First-principles data

SnS2 (tin disulfide) (Fd-3m), (001)-oriented surface, 5.2 Å film / HSE06@PBE / theoretical min. direct gap 2.317 eV [lab value: bulk SnS2 (CdI2 type, P-3m1): smallest direct gap = 2.88 eV (single crystal, forbidden direct transitions, optical absorption)]
MgZnO2 (R3m), (11-20) surface, 4.9 Å film / LDA / E_vac − E_CBM 3.9 eV
MoVS4 (P-6m2) / LDA / electronic DOS in a window of about ±0.4 eV centered on the Fermi energy 0.382 states/eV per atom / DOS spin polarization near EF -4.60 % / highest spin magnetic moment among all atomic sites 0.465 μB
WMoSSe3 (P3m1), N_Se (site 1 of 3), 1 in 12 / rev-vdW-DF2 / substitution energy 1.2 eV
PbZrS3 (Pnma), (010)-oriented surface, 5.6 Å film / PBEsol / E_vac − E_CBM 3.9 eV
Ta2BP (R-3m), neutral Ta vacancy, 28-atom cell / r²SCAN / electronic DOS in a window of about ±0.4 eV centered on the Fermi energy 0.349 states/eV per atom
Cu4SeSO10 (Cm) / PBE / volume 13 Å^3/atom
pyrite-type palladium diarsenide, (001)-oriented surface, 9.0 Å film / r²SCAN / electronic DOS in a window of about ±0.2 eV centered on the Fermi energy 0.473 states/eV per atom
ZrTiCS (R3m), (11-20)-oriented surface, 8.4 Å film / RPBE / electronic DOS in a window of about ±0.2 eV centered on the Fermi energy 0.529 states/eV per atom
Ta2CN (Imm2) / PBEsol / volume 11 Å^3/atom
CoNiSi4 (P4/mmm), Mn_Ni, 1 in 4 / PBE / electronic DOS in a window of about ±0.4 eV centered on the Fermi energy 0.340 states/eV per atom / DOS spin polarization near EF -9.38 % / net spin magnetic moment per cell 0.829 μB / highest spin magnetic moment among all atomic sites 0.650 μB
Cd2SeTe (P3m1), (11-20)-oriented surface, 6.8 Å film / HSE06@PBE / ionization energy 6.1 eV
rock-salt gadolinium nitride, (001)-oriented surface, 7.3 Å film / LDA / total magnetic moment per atom 3.5 μB/atom
1T-HfSe2 (P-3m1), sheet, 2 layers / revPBE / E_vac − E_CBM 5.0 eV
NbWGe2Si2 (C2/m), (100) surface, 16.3 Å film / rVV10 / work function 4.4 eV
ZrTiGe2 (R-3m), (11-20)-oriented surface, 3.8 Å film / PBE / surface energy per unit area 1.7 J/m²